| compound | symmetry | theory | lowest zone-center optical phonon frequency (negative if imaginary) [cm⁻¹] |
|---|---|---|---|
| RhSnTe | P2_1/c, No. 14 | PET-OMat-S (machine-learned potential) | 60.89 |
| Ba2Cu2Cd2O5 | C2/m, No. 12 | DFT-PBEsol | 57.34 |
| Li2CaPbCl6 | R3 | PET-OMAD-S (machine-learned potential) | 69.01 |
| Lu2Fe17 | R-3m | MACE-MPA-0 (machine-learned potential) | 66.01 |